Calculations on Rh$_2$FeO$_4$ [I4$_1$/amd, tetragonal] with r2SCAN+U yield a net magnetization of 0.0 μB/atom.
With DFT (r2SCAN), we obtain for ordered Sn$_{0.5}$Ge$_{0.5}$Te [R3m, rhombohedral] a net magnetization of 0.0 μB/atom.